DFT results

trigonal Hf6CuAs2 [P31m, no. 157], neutral hafnium-on-arsenic antisite defect (Hf_As), 27-atom cell, from the pure elements | DFT (r2SCAN) | E_form: 4.3 eV
cubic ScTiIrNi [F-43m, no. 216], cobalt-on-nickel substitution (Co_Ni), 1 in 8 | DFT (r2SCAN) (remark: doubtful) | N(E) within ~0.4 eV of EF: 0.748 states/eV per atom | net spin magnetization integrated over the cell: 0.052 μ_B | maximum spin magnetic moment on a single atom: 1.601 μ_B | spin polarization P close to the Fermi level: -1.30 %
tetragonal Sr2CoPtO6 [I4/m, no. 87], (100) slab, 5.2 Å film | DFT (r2SCAN) (remark: doubtful) | WF: 5.5 eV
monoclinic Sc6Au5Ga [C2/m, no. 12], neutral nitrogen at an interstitial site (N_i), 36-atom cell, from the pure elements | hybrid DFT (HSE06) (remark: doubtful: it includes the strain energy of another functional's geometry) | E_form: -1.2 eV
TiPtS4 [P-3m1], Cl substituting for S (next to 3 Ti), 1 in 16 | rev-vdW-DF2 | N(E) within ~0.4 eV of EF: 0.342 states/eV per atom
HfTiNi4 [F-43m], neutral Ni vacancy, 24-atom cell | r2SCAN+SOC | N(E) within ~0.4 eV of EF: 1.001 states/eV per atom
MnFe2PdNi2 [P4mm], (110) surface, 5.5 Å film | hybrid DFT (HSE06) | WF: 4.4 eV
tetragonal MgTl2SnS4 [I-42m, no. 121], bismuth-on-tin substitution (Bi_Sn), 1 in 4 | DFT (PBEsol) | net spin magnetization integrated over the cell: 0.925 μ_B | maximum spin magnetic moment on a single atom: 0.144 μ_B
beta-GaSe [P63/mmc], Ti substituting for Ga, 1 in 16 | HSE06+D3(BJ) (remark: doubtful) | calculated max. energy gap near EF: 0.779 eV; vs experimental value: undoped GaSe (hexagonal, P63/mmc): band gap 2.04 eV
rhombohedral Ca3TaNb3N8 [R-3m, no. 166], neutral tantalum-on-niobium antisite defect (Ta_Nb), 30-atom cell, from the pure elements | hybrid DFT (HSE06) (remark: doubtful: it includes the strain energy of another functional's geometry) | E_form: -0.4 eV
monoclinic Ca2Cu2Ga [C2/c, no. 15] | DFT (LDA) | N(E) within ~0.2 eV of EF: 0.597 states/eV per atom
Cd6S4SeTe [R3], neutral S vacancy (site 1 of 2), 24-atom cell | DFT (PBEsol) | calculated max. energy gap near EF: 1.151 eV | calculated electronic gap between occupied and empty levels: 1.151 eV
monoclinic Mg2Cd3ZnTe6 [Cm, no. 8] | MACE-MPA-0 (machine-learned potential) | Voigt–Reuss–Hill shear modulus: 12.84 GPa | isotropic Young's modulus in the Voigt–Reuss–Hill (VRH) scheme: 34.29 GPa | Voigt-Reuss-Hill Poisson ratio ν_VRH: 0.336
hexagonal BaAuSb [P63/mmc, no. 194], cesium-on-barium substitution (Cs_Ba), 1 in 8 | DFT (r2SCAN) | lattice parameter a: 4.765 angstrom | lattice parameter c: 9.710 angstrom | mean dopant-site bond length (CN = 12): 3.725 angstrom | change in cell volume per atom: 1.576 %
tetragonal Ni7As2Te [I4/mmm, no. 139] | DFT (PBEsol) | N(E) within ~0.2 eV of EF: 0.704 states/eV per atom
orthorhombic NaCuF3 [Pnma, no. 62], (001) slab, 10.7 Å film | DFT (r2SCAN) | VBM depth below vacuum: 6.5 eV
orthorhombic HfPt3Pd4 [Immm, no. 71], (100) slab, 9.8 Å film | r2SCAN+D3(BJ) | WF: 4.9 eV
triclinic SiO2 [P1, no. 1], niobium-on-silicon substitution (Nb_Si) (site 2 of 4), 1 in 16 | LDA+U | calculated max. energy gap near EF: 4.163 eV | calculated electronic gap between occupied and empty levels: 0.615 eV; vs experimental value: undoped SiO2 (phase not stated): band gap 9.0 eV (indirect)
tetragonal ScZr5Ru4 [P4/mmm, no. 123], tantalum-on-zirconium substitution (Ta_Zr) (site 3 of 3), 1 in 20 | r2SCAN+SOC | N(E) within ~0.4 eV of EF: 0.725 states/eV per atom
Al4ZrTiO10 [Amm2], neutral O vacancy (next to 2 Al and 2 Zr), 48-atom cell | r2SCAN+D3(BJ)-ATM | calculated max. energy gap near EF: 2.442 eV | calculated electronic gap between occupied and empty levels: 1.141 eV
Sc2InS, film with its surfaces parallel to the (11-20) planes, about 9 Å thick (on the ordered crystal's own axes), with O for the outermost S | HSEsol | WF: 3.0 eV
orthorhombic Nb13Rh3 [Amm2, no. 38], neutral vacant niobium site (Va_Nb) (site 7 of 7), 32-atom cell, Nb-rich | hybrid DFT (HSE06) (remark: doubtful: it includes the strain energy of another functional's geometry) | E_form: 3.2 eV
trigonal Sn3Pt2S8Se2 [P3m1, no. 156], neutral vacant sulfur site (Va_S) (site 3 of 8), 60-atom cell, from the pure elements | DFT (LDA) (remark: doubtful: it includes the strain energy of another functional's geometry) | E_form: 1.9 eV
monoclinic Co2Pt2Ni7 [C2/m, no. 12] | DFT (r2SCAN) | net spin moment: 0.9 μB per atom
Ga3Al2NP4, film with its surfaces parallel to the (010) planes, about 8 Å thick (on the ordered crystal's own axes), with Sb for the outermost P | hybrid DFT (HSE06) | calculated band gap: 1.6 eV
monoclinic Sc2RhGeSi [C2/m, no. 12], (010) slab, 8.0 Å film | r2SCAN+SOC | N(E) within ~0.2 eV of EF: 0.787 states/eV per atom
Ta3Mo, film with its surfaces parallel to the (001) planes, about 11 Å thick ({332} on the underlying cubic axes) | hybrid DFT (HSE06) | calculated band gap: 0.0 eV
SrMnSn [P4/nmm] | hybrid DFT (HSE06) | calculated max. energy gap near EF: 0.232 eV | calculated electronic gap between occupied and empty levels: 0.232 eV | maximum spin magnetic moment on a single atom: 4.530 μ_B
rhombohedral In3Ga4P4As3 [R3m, no. 160], neutral vacant phosphorus site (Va_P) (next to 3 Ga and 1 In), 42-atom cell | r2SCAN+D3(BJ) | calculated electronic gap between occupied and empty levels: 0.000 eV
NiAl5 [P-3m1], (10-10) surface, 7.3 Å film | hybrid DFT (HSE06) | calculated band gap: 0.0 eV
Ba3Ru2O8 [R-3m] | CHGNet 0.3.0 (machine-learned potential) | elastic modulus C44: 14.06 GPa | highest zone-center phonon frequency of the computed cell: 788.2 1/cm | Voigt-Reuss-Hill Poisson ratio ν_VRH: 0.385 | longitudinal wave velocity of the polycrystalline aggregate: 3.527 km/s | shear sound speed (polycrystalline): 1.526 km/s | Debye temperature from elastic constants: 197.3 K
WC-type NbN [P-6m2, no. 187], molybdenum-on-niobium substitution (Mo_Nb), 1 in 18 | vdW-DF2 | substitution energy: 1.4 eV